Calculated properties

EV93 predicts that a (001) slab of Hf1 N4 Ti4 (space group I4/m, #87) (thickness t = 4.2 Å) (remark: doubtful) has a density of electronic states g(E) within roughly 0.2 eV on either side of the Fermi level of 0.508 states/eV per atom.
N12 gives a (100) slab of P2 Sc1 Ti2 Zr1 (space group I4mm, #107) (thickness t = 3.7 Å) a density of electronic states g(E) within roughly 0.2 eV on either side of the Fermi level of 1.754 states/eV per atom.
vdW-DF3-opt2 predicts that a two-dimensional crystal of Ge1 Se1 Te1 (space group C2/m, #12) (layer count 1) has a density of electronic states g(E) within roughly 0.2 eV on either side of the Fermi level of 0.387 states/eV per atom.
HSE06 gives a (100) slab of Ni1 Y1 Zn3 (space group P21/m, #11) (thickness t = 12.1 Å) a density of electronic states g(E) within roughly 0.2 eV on either side of the Fermi level of 0.471 states/eV per atom.
r2SCAN predicts that In2 La1 Pd1 Rh1 (space group P4/nmm, #129) has a density of electronic states g(E) within roughly 0.2 eV on either side of the Fermi level of 0.617 states/eV per atom.
LDA predicts that the (110) surface of In3Ga2Te5 (space group I4/mmm) (9.1 Å film) (remark: doubtful) has a density of electronic states g(E) within roughly 0.2 eV on either side of the Fermi level of 0.480 states/eV per atom.
optB88-vdW gives a (100) slab of As2 Cu1 Pd7 (space group I4/mmm, #139) (thickness t = 7.9 Å) a density of electronic states g(E) within roughly 0.2 eV on either side of the Fermi level of 0.568 states/eV per atom.
mBEEF gives a (010) slab of Co2 Mn1 (space group Cmcm, #63) (thickness t = 6.3 Å) a density of electronic states g(E) within roughly 0.2 eV on either side of the Fermi level of 1.021 states/eV per atom, a spin polarization around the Fermi energy of -49.13 % and a largest local spin magnetic moment μ_spin of 3.277 μ_B.
SG4 predicts that Ag1 Al5 Co4 (space group P4/mmm, #123) has a density of electronic states g(E) within roughly 0.2 eV on either side of the Fermi level of 0.494 states/eV per atom.
TM predicts that a (100) slab of Ge1 Ir1 Mg1 (space group P4/nmm, #129) (thickness t = 6.1 Å) has a density of electronic states g(E) within roughly 0.2 eV on either side of the Fermi level of 0.524 states/eV per atom.
HLE17 predicts that the (110) surface of Zr2AgIn (space group P4/mmm) (6.6 Å film) has a density of electronic states g(E) within roughly 0.2 eV on either side of the Fermi level of 0.944 states/eV per atom.
r2SCAN+rVV10 predicts that a sheet of WMo2O8 (space group P-3m1) (2 layers) has a density of electronic states g(E) within roughly 0.2 eV on either side of the Fermi level of 0.253 states/eV per atom.
HSE06 gives a (10-11) slab of Al2 Au3 (space group R-3m, #166) (thickness t = 10.5 Å) a density of electronic states g(E) within roughly 0.2 eV on either side of the Fermi level of 0.281 states/eV per atom.
r2SCAN gives a (10-10) film of YbZnPb (about 8 Å thick) a density of electronic states g(E) within roughly 0.2 eV on either side of the Fermi level of 0.550 states/eV per atom.
r2SCAN predicts that a (10-10) slab of As1 Hf1 Pd1 (space group P-62m, #189) (thickness t = 11.5 Å) has a density of electronic states g(E) within roughly 0.2 eV on either side of the Fermi level of 0.550 states/eV per atom.
r2SCAN+SOC gives a (110) slab of Ca1 La1 S2 (space group P4/mmm, #123) (thickness t = 11.5 Å) a density of electronic states g(E) within roughly 0.2 eV on either side of the Fermi level of 0.351 states/eV per atom.
LDA gives the (11-20) surface of ZrAgAl (space group P-6m2) (11.2 Å film) a density of electronic states g(E) within roughly 0.2 eV on either side of the Fermi level of 0.925 states/eV per atom.
TM gives a two-dimensional crystal of Pt1 Se4 (space group P21/c, #14) (layer count 1) a density of electronic states g(E) within roughly 0.2 eV on either side of the Fermi level of 0.381 states/eV per atom.
PBEsol predicts that a (10-10) slab of Al2 Ca1 Mg1 Pt2 (space group P-3m1, #164) (thickness t = 3.8 Å) has a density of electronic states g(E) within roughly 0.2 eV on either side of the Fermi level of 0.482 states/eV per atom.
HSE06 predicts that Hf2 In1 Rh2 (space group P4/mbm, #127) (remark: doubtful) has a density of electronic states g(E) within roughly 0.2 eV on either side of the Fermi level of 0.489 states/eV per atom.
r2SCAN gives a (101) slab of B2 Ba1 Rh2 (space group I4/mmm, #139) (thickness t = 11.0 Å) a density of electronic states g(E) within roughly 0.2 eV on either side of the Fermi level of 0.437 states/eV per atom.
r2SCAN predicts that the (0001) surface of Fe2Co2Ge (space group R-3m) (4.1 Å film) has a density of electronic states g(E) within roughly 0.2 eV on either side of the Fermi level of 0.650 states/eV per atom, a spin polarization around the Fermi energy of -54.87 % and a largest local spin magnetic moment μ_spin of 3.184 μ_B.
r2SCAN gives a (100) film of ScZr2Co (about 9 Å thick (on the ordered crystal's own axes), with Fe for the outermost Co) a density of electronic states g(E) within roughly 0.2 eV on either side of the Fermi level of 1.062 states/eV per atom, a spin polarization around the Fermi energy of -2.37 % and a largest local spin magnetic moment μ_spin of 2.841 μ_B.
HSE12s predicts that a (100) slab of ordered W0.75Mo0.25 (space group I4/mmm, #139) (thickness t = 11.1 Å) has a density of electronic states g(E) within roughly 0.2 eV on either side of the Fermi level of 0.552 states/eV per atom.
BEEF-vdW predicts that CsCl-type DyAl has a density of electronic states g(E) within roughly 0.2 eV on either side of the Fermi level of 4.539 states/eV per atom, a mean magnitude of the group velocity on the Fermi surface of 0.775 10⁵ m/s, a spin polarization around the Fermi energy of -89.45 % and a largest local spin magnetic moment μ_spin of 4.538 μ_B.
HSE06 predicts that the (100) surface of Hf2ZrNbN4 (space group I-4m2) (4.5 Å film) has a density of electronic states g(E) within roughly 0.2 eV on either side of the Fermi level of 0.331 states/eV per atom.
MVS gives Al1 Mo1 N2 (space group P3m1, #156) a density of electronic states g(E) within roughly 0.2 eV on either side of the Fermi level of 0.737 states/eV per atom and a mean magnitude of the group velocity on the Fermi surface of 2.299 10⁵ m/s.
PBEsol gives a (110) slab of Cu1 Ni1 Rh1 Zn1 (space group F-43m, #216) (thickness t = 10.2 Å) (remark: doubtful: the cells may be in different spin or electronic states, so their differences needn't come from the stated change) a density of electronic states g(E) within roughly 0.2 eV on either side of the Fermi level of 1.406 states/eV per atom.
LDA gives hP6-WB2 a density of electronic states g(E) within roughly 0.2 eV on either side of the Fermi level of 0.125 states/eV per atom.
HSE06 predicts that the (111) surface of TiRh3 (space group Pm-3m) (11.0 Å film) has a density of electronic states g(E) within roughly 0.2 eV on either side of the Fermi level of 0.629 states/eV per atom.
AM05 predicts that a (010) slab of Au1 Zn5 (space group P21/m, #11) (thickness t = 8.0 Å) has a density of electronic states g(E) within roughly 0.2 eV on either side of the Fermi level of 0.254 states/eV per atom.
LDA predicts that a (001)-cut slab of Ca1 Pd2 Sn1 (around 11 Å in thickness, indices relative to the ordered structure's axes, outermost Ca exchanged for Cd) has a density of electronic states g(E) within roughly 0.2 eV on either side of the Fermi level of 0.502 states/eV per atom.